ilmenite-type MgSiO3 by DFT (PBEsol) => E_f -2.87 eV per atom; vs observed: formation enthalpy -1509 kJ/mol (akimotoite, 298 K)
vanadium tungsten germanide (VWGe4) in P4/mmm, No. 123 by DFT (PBE) => E_f -0.04 eV per atom
InB2N2P in P3m1, No. 156 by LAK => E_f -0.13 eV per atom
AlNbC2 in R-3m by PET-OMat-S (machine-learned potential) => E_f -0.04 eV per atom